Relaxed structures from a DFT study of interstitial H near the interface of pseudomorphic Ge on Si(001)

They can include metastable forms and reference structures, such as a clean host or a free molecule. Learned potentials proposed many of the starting structures, and made any amorphous part.

A periodic cell (Ge120HSi120, charge +1), relaxed in r2SCAN:
241
Lattice="12.174 0 0 0 12.174 0 0 0 33.8162" pbc="T T T"
Ge 7.914 0.599 0.713
Ge 11.571 1.813 0.709
Ge 3.038 3.034 0.702
Ge 6.697 4.242 0.706
Ge 10.354 5.476 0.701
Ge 1.836 6.68 0.713
Ge 5.479 7.897 0.707
Ge 9.133 9.113 0.713
Ge 0.617 10.334 0.707
Ge 4.262 11.549 0.711
Ge 3.64 1.205 2.164
Ge 7.307 2.423 2.182
Ge 10.969 3.652 2.158
Ge 2.446 4.85 2.184
Ge 6.088 6.066 2.174
Ge 9.744 7.285 2.184
Ge 1.23 8.508 2.172
Ge 4.869 9.717 2.175
Ge 8.525 10.941 2.173
Ge 0.007 12.158 2.173
Ge 1.827 0.598 3.633
Ge 5.457 1.825 3.612
Ge 9.145 3.06 3.61
Ge 0.608 4.254 3.627
Ge 4.275 5.46 3.639
Ge 7.907 6.671 3.629
Ge 11.577 7.91 3.621
Ge 3.048 9.115 3.636
Ge 6.699 10.321 3.62
Ge 10.354 11.55 3.619
Ge 9.756 1.226 5.057
Ge 1.208 2.427 5.095
Ge 4.907 3.633 5.128
Ge 8.501 4.838 5.122
Ge 0.008 6.086 5.088
Ge 3.659 7.281 5.107
Ge 7.311 8.492 5.097
Ge 10.963 9.727 5.088
Ge 2.439 10.945 5.104
Ge 6.066 12.159 5.058
Ge 7.919 0.584 6.452
Ge 3.039 3.037 6.537
Ge 10.351 5.483 6.532
Ge 9.14 9.107 6.536
Ge 11.558 1.818 6.555
Ge 6.75 4.107 6.62
Ge 1.828 6.684 6.558
Ge 5.5 7.855 6.553
Ge 0.605 10.344 6.553
Ge 4.274 11.538 6.553
Ge 3.62 1.205 8.006
Ge 10.977 3.674 8.003
Ge 2.447 4.858 8.027
Ge 6.119 6.004 8.034
Ge 9.745 7.293 8.02
Ge 1.218 8.517 8.018
Ge 4.882 9.699 8.028
Ge 8.518 10.946 7.97
Ge 12.159 12.164 8.026
Ge 7.42 2.081 8.341
H 7.873 0.763 9.183
Ge 1.807 0.613 9.48
Ge 5.353 1.851 9.538
Ge 9.207 3.145 9.539
Ge 0.614 4.272 9.479
Ge 4.263 5.499 9.482
Ge 7.907 6.727 9.477
Ge 11.561 7.929 9.474
Ge 3.035 9.141 9.476
Ge 6.695 10.389 9.457
Ge 10.309 11.592 9.458
Ge 0 6.102 10.947
Ge 3.648 7.324 10.947
Ge 7.294 8.559 10.939
Ge 10.941 9.762 10.935
Ge 2.43 10.966 10.95
Ge 6.037 0.014 10.959
Ge 9.759 1.257 10.957
Ge 1.212 2.442 10.953
Ge 4.831 3.692 10.983
Ge 8.531 4.937 10.983
Ge 7.901 0.633 12.372
Ge 11.577 1.82 12.426
Ge 3.019 3.058 12.428
Ge 6.697 4.268 12.405
Ge 10.362 5.51 12.428
Ge 1.827 6.702 12.403
Ge 5.475 7.929 12.399
Ge 9.125 9.144 12.396
Ge 0.596 10.358 12.394
Ge 4.247 11.55 12.428
Ge 8.514 10.979 13.849
Ge 0.014 0 13.884
Ge 3.648 1.22 13.872
Ge 7.304 2.437 13.868
Ge 10.958 3.659 13.871
Ge 2.419 4.882 13.885
Ge 6.087 6.097 13.861
Ge 9.742 7.331 13.882
Ge 1.211 8.53 13.861
Ge 4.857 9.732 13.887
Ge 1.833 0.614 15.336
Ge 5.475 1.833 15.32
Ge 9.129 3.052 15.319
Ge 0.596 4.274 15.336
Ge 4.26 5.489 15.319
Ge 7.908 6.708 15.32
Ge 11.567 7.933 15.331
Ge 3.029 9.129 15.331
Ge 6.696 10.359 15.315
Ge 10.341 11.575 15.313
Ge 6.086 0.007 16.784
Ge 9.739 1.225 16.783
Ge 1.215 2.443 16.791
Ge 4.868 3.66 16.783
Ge 8.52 4.879 16.782
Ge 12.167 6.1 16.794
Ge 3.647 7.305 16.791
Ge 7.303 8.533 16.783
Ge 10.953 9.756 16.79
Ge 2.437 10.96 16.795
Si 7.913 0.614 18.184
Si 11.563 1.831 18.188
Si 3.044 3.05 18.187
Si 6.695 4.267 18.184
Si 10.341 5.486 18.189
Si 1.823 6.699 18.193
Si 5.477 7.921 18.185
Si 9.129 9.137 18.187
Si 0.606 10.358 18.191
Si 4.264 11.568 18.19
Si -0.001 0.007 19.546
Si 3.653 1.222 19.54
Si 7.304 2.44 19.539
Si 10.954 3.657 19.541
Si 2.433 4.872 19.545
Si 6.086 6.093 19.538
Si 9.736 7.311 19.544
Si 1.215 8.527 19.542
Si 4.871 9.743 19.544
Si 8.521 10.962 19.541
Si 1.828 0.613 20.902
Si 5.479 1.829 20.9
Si 9.129 3.046 20.9
Si 0.607 4.262 20.902
Si 4.262 5.481 20.9
Si 7.911 6.698 20.901
Si 11.564 7.915 20.902
Si 3.043 9.133 20.901
Si 6.697 10.35 20.902
Si 10.347 11.568 20.902
Si 6.087 0.002 22.26
Si 9.739 1.219 22.26
Si 1.217 2.436 22.261
Si 4.87 3.654 22.259
Si 8.521 4.871 22.259
Si -0.001 6.088 22.26
Si 3.652 7.306 22.26
Si 7.304 8.523 22.261
Si 10.956 9.74 22.26
Si 2.435 10.959 22.26
Si 7.914 0.608 23.618
Si 11.566 1.824 23.618
Si 3.045 3.043 23.618
Si 6.696 4.26 23.618
Si 10.348 5.477 23.618
Si 1.827 6.694 23.618
Si 5.478 7.913 23.618
Si 9.131 9.129 23.619
Si 0.609 10.347 23.618
Si 4.262 11.565 23.618
Si 3.653 1.216 24.977
Si 7.305 2.433 24.977
Si 10.957 3.649 24.977
Si 2.435 4.868 24.977
Si 6.087 6.085 24.976
Si 9.74 7.301 24.977
Si 1.218 8.519 24.976
Si 4.87 9.738 24.977
Si 8.522 10.954 24.977
Si 0 12.171 24.977
Si 1.827 0.604 26.334
Si 5.48 1.821 26.335
Si 9.132 3.038 26.336
Si 0.609 4.256 26.335
Si 4.262 5.474 26.335
Si 7.914 6.691 26.335
Si 11.566 7.908 26.335
Si 3.044 9.126 26.334
Si 6.697 10.343 26.335
Si 10.349 11.56 26.335
Si 9.74 1.211 27.695
Si 1.218 2.428 27.694
Si 4.871 3.646 27.694
Si 8.522 4.864 27.694
Si 0 6.081 27.693
Si 3.653 7.299 27.693
Si 7.306 8.516 27.694
Si 10.957 9.733 27.694
Si 2.436 10.951 27.693
Si 6.089 12.168 27.695
Si 7.915 0.6 29.054
Si 11.567 1.817 29.054
Si 3.045 3.035 29.051
Si 6.698 4.251 29.053
Si 10.348 5.471 29.052
Si 1.828 6.687 29.051
Si 5.48 7.905 29.051
Si 9.133 9.122 29.053
Si 0.61 10.341 29.051
Si 4.263 11.556 29.052
Si 3.654 1.207 30.409
Si 7.306 2.425 30.413
Si 10.956 3.644 30.41
Si 2.436 4.86 30.409
Si 6.089 6.078 30.409
Si 9.742 7.295 30.412
Si 1.22 8.514 30.408
Si 4.873 9.729 30.412
Si 8.524 10.946 30.413
Si 0.001 12.163 30.413
Si 1.83 0.597 31.768
Si 5.479 1.813 31.77
Si 9.133 3.032 31.772
Si 0.609 4.251 31.767
Si 4.263 5.465 31.767
Si 7.915 6.684 31.769
Si 11.571 7.904 31.769
Si 3.047 9.118 31.768
Si 6.699 10.336 31.773
Si 10.35 11.553 31.775
Si 9.742 1.205 33.128
Si 1.216 2.423 33.118
Si 4.87 3.639 33.123
Si 8.524 4.859 33.125
Si 0.009 6.078 33.123
Si 3.655 7.288 33.122
Si 7.308 8.508 33.127
Si 10.961 9.724 33.129
Si 2.439 10.943 33.121
Si 6.089 12.161 33.128

A periodic cell (Ge120HSi120, net moment 1 μB), relaxed in r2SCAN:
241
Lattice="12.174 0 0 0 12.174 0 0 0 33.8162" pbc="T T T"
Ge 7.913 0.603 0.714
Ge 11.569 1.819 0.711
Ge 3.039 3.039 0.705
Ge 6.696 4.25 0.71
Ge 10.351 5.48 0.704
Ge 1.833 6.686 0.714
Ge 5.478 7.901 0.709
Ge 9.132 9.12 0.715
Ge 0.616 10.34 0.708
Ge 4.261 11.557 0.713
Ge 3.642 1.213 2.166
Ge 7.305 2.428 2.179
Ge 10.964 3.656 2.162
Ge 2.443 4.858 2.182
Ge 6.088 6.074 2.176
Ge 9.74 7.293 2.182
Ge 1.226 8.515 2.173
Ge 4.868 9.724 2.173
Ge 8.523 10.947 2.174
Ge 0.007 12.164 2.172
Ge 1.826 0.604 3.635
Ge 5.461 1.83 3.617
Ge 9.14 3.06 3.615
Ge 0.607 4.259 3.628
Ge 4.271 5.464 3.642
Ge 7.909 6.675 3.635
Ge 11.573 7.913 3.624
Ge 3.047 9.122 3.638
Ge 6.696 10.326 3.624
Ge 10.354 11.554 3.622
Ge 9.755 1.227 5.055
Ge 1.207 2.434 5.092
Ge 4.903 3.642 5.119
Ge 8.5 4.844 5.115
Ge 0.005 6.09 5.087
Ge 3.657 7.289 5.1
Ge 7.31 8.501 5.093
Ge 10.959 9.731 5.088
Ge 2.438 10.952 5.099
Ge 6.066 12.165 5.056
Ge 7.92 0.581 6.459
Ge 3.04 3.044 6.537
Ge 10.348 5.481 6.535
Ge 9.137 9.111 6.543
Ge 11.558 1.82 6.555
Ge 6.745 4.117 6.619
Ge 1.827 6.69 6.556
Ge 5.495 7.866 6.554
Ge 0.606 10.346 6.551
Ge 4.271 11.548 6.555
Ge 3.621 1.214 8.001
Ge 10.976 3.674 7.999
Ge 2.446 4.866 8.018
Ge 6.115 6.017 8.017
Ge 9.744 7.294 8.013
Ge 1.216 8.522 8.013
Ge 4.879 9.709 8.017
Ge 8.517 10.951 7.973
Ge 12.161 12.166 8.018
Ge 7.408 2.118 8.297
H 7.854 0.797 9.165
Ge 1.808 0.614 9.476
Ge 5.362 1.854 9.531
Ge 9.202 3.138 9.532
Ge 0.615 4.272 9.476
Ge 4.263 5.502 9.475
Ge 7.905 6.725 9.473
Ge 11.56 7.927 9.471
Ge 3.036 9.145 9.473
Ge 6.691 10.385 9.458
Ge 10.316 11.59 9.46
Ge 6.04 0.016 10.945
Ge 9.759 1.256 10.945
Ge 1.212 2.444 10.943
Ge -0.001 6.102 10.936
Ge 3.648 7.325 10.935
Ge 7.293 8.557 10.928
Ge 10.942 9.762 10.925
Ge 2.429 10.968 10.94
Ge 4.833 3.696 10.969
Ge 8.528 4.935 10.969
Ge 7.901 0.633 12.367
Ge 11.575 1.823 12.419
Ge 3.022 3.058 12.419
Ge 6.696 4.27 12.398
Ge 10.36 5.508 12.418
Ge 1.826 6.704 12.395
Ge 5.476 7.929 12.392
Ge 9.124 9.145 12.389
Ge 0.597 10.357 12.389
Ge 4.248 11.554 12.419
Ge 8.513 10.98 13.838
Ge 0.011 0.001 13.871
Ge 3.646 1.222 13.861
Ge 7.303 2.439 13.855
Ge 10.958 3.662 13.86
Ge 2.42 4.884 13.872
Ge 6.085 6.098 13.851
Ge 9.74 7.331 13.868
Ge 1.211 8.531 13.851
Ge 4.858 9.735 13.873
Ge 1.83 0.615 15.327
Ge 5.475 1.835 15.311
Ge 9.127 3.054 15.31
Ge 0.597 4.275 15.326
Ge 4.259 5.489 15.312
Ge 7.908 6.708 15.311
Ge 11.565 7.932 15.32
Ge 3.031 9.131 15.321
Ge 6.696 10.36 15.306
Ge 10.34 11.576 15.306
Ge 6.085 0.008 16.774
Ge 9.737 1.227 16.773
Ge 1.214 2.445 16.781
Ge 4.867 3.661 16.773
Ge 8.518 4.88 16.773
Ge 12.166 6.102 16.784
Ge 3.646 7.308 16.782
Ge 7.302 8.534 16.774
Ge 10.952 9.756 16.779
Ge 2.436 10.961 16.784
Si 7.911 0.616 18.176
Si 11.561 1.833 18.18
Si 3.042 3.051 18.179
Si 6.693 4.268 18.177
Si 10.341 5.487 18.181
Si 1.822 6.701 18.184
Si 5.476 7.922 18.177
Si 9.128 9.138 18.179
Si 0.605 10.358 18.182
Si 4.263 11.57 18.181
Si 12.172 0.009 19.537
Si 3.651 1.224 19.533
Si 7.303 2.441 19.532
Si 10.953 3.659 19.534
Si 2.432 4.874 19.537
Si 6.085 6.094 19.532
Si 9.735 7.312 19.536
Si 1.214 8.529 19.535
Si 4.869 9.745 19.536
Si 8.52 10.964 19.533
Si 1.826 0.615 20.895
Si 5.478 1.831 20.893
Si 9.128 3.048 20.894
Si 0.606 4.264 20.895
Si 4.26 5.484 20.894
Si 7.91 6.701 20.895
Si 11.563 7.917 20.895
Si 3.042 9.136 20.895
Si 6.696 10.353 20.895
Si 10.346 11.57 20.895
Si 6.086 0.005 22.254
Si 9.737 1.222 22.254
Si 1.216 2.439 22.255
Si 4.869 3.657 22.253
Si 8.52 4.874 22.254
Si 12.172 6.09 22.254
Si 3.651 7.309 22.254
Si 7.303 8.526 22.255
Si 10.955 9.743 22.254
Si 2.434 10.961 22.254
Si 7.912 0.611 23.613
Si 11.564 1.828 23.613
Si 3.043 3.046 23.613
Si 6.695 4.263 23.613
Si 10.347 5.48 23.613
Si 1.825 6.697 23.613
Si 5.477 7.916 23.613
Si 9.13 9.132 23.614
Si 0.608 10.35 23.613
Si 4.26 11.568 23.613
Si -0.001 0.001 24.973
Si 3.652 1.22 24.972
Si 7.304 2.436 24.973
Si 10.956 3.653 24.973
Si 2.434 4.871 24.973
Si 6.086 6.089 24.972
Si 9.739 7.305 24.973
Si 1.216 8.523 24.972
Si 4.869 9.741 24.973
Si 8.521 10.958 24.973
Si 1.826 0.609 26.331
Si 5.478 1.825 26.332
Si 9.13 3.043 26.332
Si 0.608 4.26 26.331
Si 4.261 5.478 26.332
Si 7.913 6.695 26.331
Si 11.565 7.913 26.331
Si 3.043 9.13 26.331
Si 6.696 10.348 26.332
Si 10.348 11.565 26.332
Si 9.739 1.216 27.692
Si 1.217 2.433 27.691
Si 4.87 3.651 27.691
Si 8.521 4.868 27.691
Si 0 6.086 27.691
Si 3.652 7.304 27.691
Si 7.305 8.521 27.691
Si 10.957 9.738 27.691
Si 2.435 10.956 27.691
Si 6.088 12.173 27.692
Si 3.044 3.04 29.049
Si 10.348 5.476 29.05
Si 1.827 6.693 29.049
Si 5.479 7.91 29.049
Si 0.61 10.346 29.049
Si 4.262 11.561 29.05
Si 7.914 0.605 29.052
Si 11.566 1.823 29.051
Si 6.696 4.257 29.051
Si 9.131 9.127 29.051
Si 3.653 1.213 30.408
Si 7.305 2.431 30.412
Si 10.956 3.649 30.409
Si 2.435 4.865 30.408
Si 6.088 6.083 30.409
Si 9.741 7.301 30.411
Si 1.219 8.519 30.408
Si 4.872 9.735 30.41
Si 8.523 10.952 30.412
Si 0 12.169 30.411
Si 1.828 0.604 31.768
Si 5.479 1.819 31.77
Si 9.132 3.038 31.772
Si 0.608 4.257 31.768
Si 4.262 5.471 31.767
Si 7.914 6.69 31.769
Si 11.569 7.91 31.769
Si 3.046 9.124 31.768
Si 6.697 10.342 31.772
Si 10.349 11.559 31.773
Si 9.741 1.211 33.128
Si 1.215 2.43 33.12
Si 4.87 3.645 33.123
Si 8.522 4.865 33.125
Si 0.006 6.085 33.123
Si 3.654 7.295 33.123
Si 7.306 8.514 33.127
Si 10.959 9.732 33.128
Si 2.439 10.95 33.122
Si 6.088 12.167 33.127

A periodic cell (Ge120HSi120, net moment 1 μB), relaxed in r2SCAN:
241
Lattice="12.174 0 0 0 12.174 0 0 0 33.8162" pbc="T T T"
Ge 7.919 0.609 0.713
Ge 11.571 1.829 0.711
Ge 3.047 3.043 0.709
Ge 6.701 4.262 0.713
Ge 10.353 5.481 0.711
Ge 1.826 6.7 0.707
Ge 5.482 7.91 0.706
Ge 9.136 9.136 0.707
Ge 0.618 10.349 0.707
Ge 4.267 11.566 0.709
Ge 0.012 0 2.168
Ge 3.662 1.219 2.171
Ge 7.31 2.435 2.175
Ge 10.966 3.655 2.174
Ge 2.434 4.873 2.164
Ge 6.093 6.089 2.173
Ge 9.747 7.313 2.168
Ge 1.226 8.528 2.174
Ge 4.873 9.735 2.166
Ge 8.529 10.957 2.175
Ge 1.839 0.61 3.631
Ge 5.485 1.828 3.634
Ge 9.14 3.046 3.63
Ge 0.62 4.262 3.633
Ge 4.256 5.485 3.618
Ge 7.923 6.704 3.625
Ge 11.572 7.923 3.628
Ge 3.053 9.137 3.634
Ge 6.699 10.338 3.624
Ge 10.364 11.565 3.626
Ge 9.762 1.218 5.081
Ge 1.239 2.433 5.091
Ge 4.852 3.661 5.075
Ge 8.533 4.879 5.079
Ge 0.004 6.095 5.081
Ge 3.654 7.305 5.087
Ge 7.309 8.521 5.093
Ge 10.964 9.745 5.095
Ge 2.45 10.965 5.097
Ge 6.081 12.157 5.076
Ge 7.921 0.591 6.514
Ge 6.685 4.279 6.513
Ge 10.357 5.484 6.544
Ge 1.825 6.699 6.546
Ge 11.588 1.832 6.55
Ge 3.07 3.015 6.576
Ge 5.478 7.906 6.551
Ge 9.134 9.138 6.556
Ge 0.624 10.352 6.556
Ge 4.265 11.606 6.577
Ge 7.334 2.446 7.919
Ge 0.053 0.018 8.012
Ge 10.979 3.662 7.998
Ge 2.435 4.868 7.993
Ge 6.09 6.081 8.014
Ge 9.741 7.305 8.007
Ge 1.223 8.522 8.015
Ge 4.868 9.742 7.993
Ge 8.539 10.971 8.014
Ge 3.816 1.273 8.087
Ge 9.14 3.043 9.432
Ge 1.903 0.642 9.471
Ge 0.62 4.267 9.47
Ge 4.238 5.499 9.461
Ge 7.92 6.685 9.473
Ge 11.563 7.913 9.473
Ge 3.047 9.145 9.477
Ge 6.697 10.32 9.46
Ge 10.381 11.576 9.474
Ge 5.82 1.94 9.775
H 7.137 2.382 10.643
Ge 9.707 1.215 10.916
Ge 1.193 2.429 10.929
Ge 8.498 4.842 10.918
Ge 12.159 6.082 10.931
Ge 3.638 7.315 10.936
Ge 7.298 8.504 10.934
Ge 10.943 9.735 10.933
Ge 2.411 10.964 10.933
Ge 4.778 3.728 10.994
Ge 6.062 12.06 10.993
Ge 7.901 0.564 12.404
Ge 11.535 1.816 12.385
Ge 2.98 3.051 12.428
Ge 6.66 4.285 12.405
Ge 10.324 5.466 12.386
Ge 1.808 6.696 12.396
Ge 5.468 7.907 12.402
Ge 9.118 9.127 12.399
Ge 0.59 10.346 12.395
Ge 4.218 11.529 12.428
Ge 7.284 2.426 13.826
Ge 10.945 3.647 13.848
Ge 12.162 0 13.854
Ge 3.646 1.219 13.858
Ge 2.407 4.883 13.878
Ge 6.09 6.099 13.881
Ge 9.729 7.296 13.851
Ge 1.209 8.524 13.857
Ge 4.857 9.718 13.878
Ge 8.535 10.946 13.881
Ge 1.818 0.607 15.31
Ge 5.477 1.826 15.312
Ge 9.11 3.037 15.296
Ge 0.584 4.262 15.325
Ge 4.252 5.482 15.319
Ge 7.912 6.708 15.33
Ge 11.555 7.909 15.31
Ge 3.03 9.117 15.329
Ge 6.693 10.342 15.32
Ge 10.355 11.556 15.331
Ge 9.729 1.22 16.771
Ge 1.207 2.431 16.776
Ge 4.861 3.65 16.774
Ge 8.513 4.863 16.771
Ge 12.156 6.088 16.784
Ge 3.638 7.296 16.791
Ge 7.299 8.526 16.792
Ge 10.957 9.73 16.787
Ge 2.425 10.956 16.777
Ge 6.08 12.172 16.775
Si 7.906 0.608 18.178
Si 11.555 1.825 18.178
Si 3.035 3.04 18.178
Si 6.688 4.259 18.177
Si 10.333 5.474 18.183
Si 1.812 6.69 18.188
Si 5.47 7.91 18.186
Si 9.127 9.132 18.189
Si 0.606 10.343 18.186
Si 4.254 11.563 18.178
Si 3.646 1.215 19.533
Si 7.298 2.434 19.533
Si 10.95 3.65 19.536
Si 2.426 4.864 19.537
Si 6.081 6.083 19.537
Si 9.73 7.301 19.538
Si 1.212 8.518 19.541
Si 4.863 9.738 19.536
Si 8.518 10.96 19.538
Si 12.166 12.173 19.534
Si 1.82 0.607 20.893
Si 5.473 1.825 20.894
Si 9.124 3.042 20.895
Si 0.602 4.257 20.897
Si 4.254 5.475 20.895
Si 7.905 6.694 20.898
Si 11.558 7.91 20.897
Si 3.039 9.128 20.898
Si 6.69 10.347 20.895
Si 10.343 11.566 20.898
Si 6.082 0 22.254
Si 9.735 1.218 22.256
Si 1.213 2.432 22.256
Si 4.865 3.65 22.255
Si 8.518 4.868 22.255
Si 12.17 6.085 22.256
Si 3.649 7.302 22.256
Si 7.299 8.521 22.255
Si 10.951 9.738 22.255
Si 2.43 10.956 22.255
Si 7.909 0.608 23.614
Si 11.561 1.825 23.615
Si 3.04 3.042 23.614
Si 6.692 4.259 23.614
Si 10.344 5.476 23.614
Si 1.823 6.694 23.614
Si 5.475 7.912 23.615
Si 9.126 9.13 23.614
Si 0.605 10.346 23.614
Si 4.257 11.565 23.613
Si 3.65 1.217 24.974
Si 7.302 2.434 24.973
Si 10.955 3.652 24.974
Si 2.433 4.869 24.973
Si 6.086 6.086 24.973
Si 9.737 7.303 24.973
Si 1.215 8.521 24.973
Si 4.867 9.739 24.973
Si 8.519 10.956 24.973
Si 12.171 12.173 24.973
Si 1.824 0.608 26.332
Si 5.477 1.825 26.332
Si 9.129 3.043 26.332
Si 0.608 4.261 26.332
Si 4.26 5.478 26.332
Si 7.912 6.695 26.332
Si 11.564 7.912 26.331
Si 3.042 9.13 26.332
Si 6.693 10.348 26.332
Si 10.346 11.564 26.332
Si 6.087 0 27.692
Si 9.739 1.217 27.691
Si 1.218 2.435 27.691
Si 4.87 3.652 27.692
Si 8.522 4.869 27.692
Si 0 6.087 27.691
Si 3.652 7.304 27.691
Si 7.304 8.522 27.691
Si 10.956 9.739 27.691
Si 2.435 10.957 27.691
Si 11.566 1.827 29.05
Si 3.044 3.043 29.05
Si 1.827 6.696 29.05
Si 5.479 7.913 29.05
Si 9.131 9.131 29.05
Si 0.609 10.348 29.049
Si 4.261 11.566 29.05
Si 7.914 0.609 29.051
Si 6.696 4.261 29.051
Si 10.349 5.478 29.05
Si 0.002 0.001 30.408
Si 3.655 1.218 30.409
Si 7.307 2.436 30.41
Si 10.959 3.653 30.41
Si 2.437 4.869 30.409
Si 6.089 6.088 30.41
Si 9.741 7.305 30.409
Si 1.22 8.522 30.409
Si 4.872 9.74 30.408
Si 8.524 10.957 30.409
Si 1.829 0.609 31.767
Si 5.482 1.827 31.77
Si 9.133 3.045 31.771
Si 0.611 4.262 31.769
Si 4.263 5.477 31.769
Si 7.916 6.696 31.77
Si 11.567 7.915 31.768
Si 3.047 9.13 31.767
Si 6.699 10.349 31.768
Si 10.351 11.568 31.769
Si 6.093 0 33.124
Si 9.744 1.219 33.126
Si 1.222 2.435 33.122
Si 4.874 3.653 33.125
Si 8.526 4.871 33.126
Si 0.002 6.089 33.122
Si 3.655 7.304 33.122
Si 7.308 8.523 33.123
Si 10.962 9.742 33.122
Si 2.442 10.958 33.12
